{"formula": "WFeRu6", "sg": "P4/mmm", "xc": "DFT-PBEsol", "remark": "not the ground state", "magnetization M [Bohr magnetons per atom]": 0.0}